Within PBE0-D3(BJ)//ωB97X-D3(BJ), electron-impact ion-pair formation from gas-phase V(SH)₂ yielding V(SH)⁺ and SH⁻ (remark: not checked against measurements) is found to have a 0 K thermochemical threshold energy of 8.22 eV.
the gas-phase reaction e + MoH₂Cl₂ → MoH₂Cl⁺ + Cl + 2e with rearrangement of the fragment ion was studied in B2GP-PLYP-D3(BJ)//ωB97X-D3(BJ) (remark: not checked against measurements), where its 0 K thermochemical threshold energy equals 12.02 eV.
H interstitial in amorphous InGaZnO₄ (q = -1, H–In = 1.79 and 1.79 Å, nearest O at 2.45 Å from H) was studied in r²SCAN (remark: a learned potential made the glass; this method's wavenumbers just missed their lab check), where its maximum harmonic vibrational wavenumber of H equals 2026 cm^-1 and its Bader net charge on hydrogen equals -0.43 e.
Within r2SCAN+rVV10, one Kr atom in hydrogenated amorphous silicon carbide (SiC:H) with 42% H (modelled as Si40C44H60) (remark: not checked against measurements; the glass is a bond-switching model) is found to have a median lowest-site insertion energy E_ins (5 cells, free-gas reference, negative = bound) of 0.20 eV and an energy of solution from the free gas into the most stable site, zero-point energy included (negative if bound, median of 5 simulation cells) of 0.22 eV.
Within r2SCAN + T-matrix and Boltzmann transport, interstitial Na in diamond-cubic Ge (Fd-3m) (charge +1, no free-carrier scattering) (remark: this method missed its lab check on dopants that give free carriers) is found to have a defect concentration at which κ_latt(300 K) is 10% below its defect-free value of 3.1e+19 cm^-3 and a defect concentration at which κ_latt(300 K) is 50% below its defect-free value of 7.5e+20 cm^-3.
Within RPBE, a Co-on-Si antisite defect (Co_Si) in CoSi (P2₁3) is found to have a m_loc(Co defect), sign relative to the total moment of the cell of 1.71 μ_B.
Within r2SCAN+rVV10, the reaction Al(CH3)3(g) + NH2* → NH(Al(CH3)2)* + CH4(g) (exchange with a surface group; the two bonds swap partners) at a surface Ga atom on otherwise H-covered GaN(0001) (H on three top atoms in four, a neighbouring Ga bears H, 1.05 nm² cell) (remark: other bonds change too; the surface rearranged as it relaxed) is found to have a transition-state interatomic distance of the Al–N bond made in the reaction of 1.84 angstrom, a transition-state interatomic distance of the C–H bond made in the reaction of 1.39 angstrom, a TS bond length of the Al–C bond that is cleaved of 2.14 angstrom, a TS bond length of the N–H bond that is cleaved of 1.43 angstrom and a minimum possible magnitude of the imaginary frequency at the saddle point of 1349 cm^-1.
A Hf atom (in C12H34HfN4; bonded to 4 N, and to O of the surface) of reacted Hf(NEtMe)4 (turned into C12H34HfN4 (with H2 from the slab, on O)) on (101) face of alpha-cristobalite SiO₂ carrying 4.9 hydroxyls per square nanometre as single silanols (at a coverage of 0.61/nm²) was studied in HSE06 ΔSCF on r2SCAN+rVV10 geometries (remark: its lab check passed, but had no case like this; its calibration, in a metal, may not carry over; other products may be lower; less sure for a transition metal in a compound), where its Hf 4f7/2 XPS peak position on a binding-energy scale zeroed at the adsorbate-free surface's vacuum level and calibrated with one measured line equals 21.92 eV.
An O atom (neighbours Ga at 1.90 Å (which has 3 O), Ga at 1.91 Å (4 O), Zn at 2.17 Å (5 O), In at 2.19 Å (5 O); 2.96 Å from the defect) at an O vacancy (charge 0; the missing O was bonded to 1 In and 2 Ga; nearest metals Ga at 1.5 Å, Ga at 1.6 Å, In at 2.7 Å, Zn at 3.3 Å and In at 3.5 Å) in amorphous In-Ga-Zn oxide (In:Ga:Zn = 1:3:2) (1 eV broadening, energy scale calibrated to ZnO's measured peak) was studied in r2SCAN with a full core hole (remark: not checked against measurements; a learned potential made the glass), where its O K-edge XAS peak cross-section (1st of 3 peaks) equals 0.99 Mb, its O K-edge XANES peak height (absolute cross section, 2nd of 3 peaks) equals 1.18 Mb and its σ_abs at the 3rd of 3 O K-edge peaks equals 0.36 Mb.
Within HSE, a regular Al-O bond near the interface of amorphous Al2O3 on bixbyite In2O3(001) (2.0 Å into the amorphous Al2O3 from interface 2, total charge 0, reaction: Al-O + H2 → Al-H + H-O) (remark: one path at one site in one model; may include a change elsewhere in the stack; not checked against measurements) is found to have an energy of the initial state with respect to the neutral site plus free H₂ of 2.05 eV, an energy of the transition state with respect to the neutral site plus free H₂ of 2.37 eV and a final-state energy on the reaction path, measured from the unreacted neutral site and isolated H₂ of 1.76 eV.
CdHfO₃ (perovskite) (R3c, fully optimized at zero pressure, pseudocubic axes ordered a ≤ b ≤ c, single-domain fixed-cell response at 0 K) was studied in GGA-PBEsol (remark: not checked against measurements), where its static dielectric tensor component εaa equals 25.6, its static dielectric tensor component εbb equals 25.6 and its c-axis static κ equals 25.6.
Within ωB97X-D3(BJ), gas-phase ligand exchange between Zn(CH₃)₂ and Si₂H₆ to form ZnH(CH₃) and CH₃SiH₂SiH₃ is found to have a change in entropy from reactants to products at 298 K and 1 bar of 2.6 J/(mol K) and a ZPE correction to ΔH_rxn of 0.9 kJ/mol.
Within harmonic transition-state theory on RPBE//rev-vdW-DF2, the dissociation of adsorbed CH₂C(C)CH into adsorbed CH₂CC and CH on the Si-terminated (112) surface of tetragonal MoSi₂ (remark: the surface itself rearranges) is found to have a log₁₀ of the forward rate constant kf (s⁻¹) at 200 °C of -7.1, a log₁₀ of the forward rate constant kf (s⁻¹) at 300 °C of -3.5, a log₁₀ of the forward rate constant kf (s⁻¹) at 400 °C of -0.9 and a log10 of the site-normalized backward rate constant in s⁻¹ at unit coverages, 300 °C of -1.0.
the gas-phase dissociative electron attachment e⁻ + SiH(OEt) → SiH + OEt⁻ was studied in PBE0-D3(BJ)//ωB97X-D3(BJ) (remark: not checked against measurements), where its 0 K thermochemical threshold energy equals 2.94 eV.
the gas-phase reaction Be(NEt2)2 → Be(NEt2) + NEt2 was studied in a collision-limit estimate on r2SCAN-D4//PBE0-D3(BJ) (remark: not checked against measurements), where its common logarithm of an upper bound on the high-pressure-limit rate constant in s⁻¹ at 200 °C equals -24.3, its common logarithm of an upper bound on the high-pressure-limit rate constant in s⁻¹ at 300 °C equals -16.6 and its common logarithm of an upper bound on the high-pressure-limit rate constant in s⁻¹ at 400 °C equals -11.2.
Within transition-state theory on rev-vdW-DF2//r2SCAN+rVV10, the reaction RuO4 → RuO3* + O* at a full inhibitor layer of 2,2,6,6-tetramethyl-3,5-heptanedione (enol) (bound by Hthd → C11H19O2* + ½ H2; 1.3 per nm²) on bare Cu(111) slab (lateral cell area 1.48 nm², under 10 Pa of gas) (remark: not checked against measurements; from a constrained structure, not a true saddle; the inhibitors move aside, over an unknown barrier; the product can fall back, so it assumes a further step that takes 1 s; with estimated vibrations) is found to have a lg(r_net / s⁻¹) per site, competing pathways excluded, T = 150 °C of -6.6, a lg(r_net / s⁻¹) per site, competing pathways excluded, T = 250 °C of -5.2 and a lg(r_net / s⁻¹) per site, competing pathways excluded, T = 350 °C of -4.3.